Simulation summary

With r2SCAN+rVV10, we obtain for monoclinic LiSrYSe₃ [C2/m, no. 12] a VB1–VB2 splitting of 0.14 eV. Calculations on Cs3Cr2I9 [R-3c] with r2SCAN+U+rVV10 yield a m*_DOS (electrons) of 9.0 m_0, an effective conduction band density of states (300 K) of 6.8e+20 per cm³, an energy difference from the first conduction band to the next with the same spin of 0.00 eV, a hole mass of 1.1 m_0, a m*_DOS,h of 1.0 m_0 and a hole effective density of states (Nv) at room temperature of 2.6e+19 per cm³. Calculations on tetragonal SnGe₂Si [I-42d, no. 122] with r²SCAN yield a bulk modulus B_0 of 68 GPa. Calculations on ScZrZn17 [R3m] with r²SCAN yield a reflectance (λ = 450 nm) of 58 %, a reflectance (λ = 550 nm) of 56 %, a reflectance (λ = 633 nm) of 57 % and a reflectance (λ = 650 nm) of 57 %. With r2SCAN+rVV10, we obtain for Y2SnSe4 [Fd-3m] a m*_DOS (electrons) of 1.7 m_0, an effective conduction band density of states (300 K) of 5.4e+19 per cm³, an energy offset of the second conduction band from the first of 0.00 eV, a hole mass of 0.62 m_0, a m*_DOS,h of 4.5 m_0 and a hole effective density of states (Nv) at room temperature of 2.4e+20 per cm³. Calculations on CsCl-type MgRh [Pm-3m] with r²SCAN yield a closest Mg–Rh contact distance of 2.68 Å. With r2SCAN+rVV10, we obtain for orthorhombic Li₂S·5H₂O [Cmcm, no. 63] a closest O–H contact distance of 0.98 Å, a closest Li–O contact distance of 2.10 Å and a closest H–S contact distance of 2.21 Å. Calculations on triclinic PdS₆I₂ [P-1, no. 2] with HSE06 yield a calculated smallest direct band-gap energy E_g,dir of 1.78 eV, a calculated E_g^SOC of 1.50 eV and a calculated spin-orbit-corrected direct band-gap energy of 1.73 eV.